DFT results

We ran SG4 on Ag2AuSn in No. 63 (remark: doubtful: it includes the strain energy of another functional's geometry) and found that its ΔH_mix relative to Au3Sn (Cmcm) and Ag3Sn (Cmcm) is -23.76 meV/atom.